First-principles data

According to HSE06, Al2C (P63/mmc) has a calculated band-gap energy of 0.39 eV.
At the HSE06 level, Cu3Sc3SiGe2 (P-62m) shows a calculated band-gap energy of 0.00 eV.
At the HSE06 level, Ba3SrHf4O12 (Amm2) (+2.4% biaxial strain in the (001) plane) shows a calculated band-gap energy of 5.08 eV.
According to HSE06, SnCd4Te5 (I4/mmm) has a calculated band-gap energy of 0.00 eV.
According to r2SCAN-L, Mn3Nb2Ti (P4/mmm) (+0.5% [100] uniaxial strain) has a calculated band-gap energy of 0.00 eV.
According to PBEsol+D3(BJ), Bi2OTe2 (Cmc21) has a calculated band-gap energy of 0.67 eV.
At the DD-PBE0 level, Zn4SSe2Te (Pmm2) shows a calculated band-gap energy of 2.05 eV.
At the HSE06 level, V2MgO6 (C2/m) shows a calculated band-gap energy of 4.26 eV.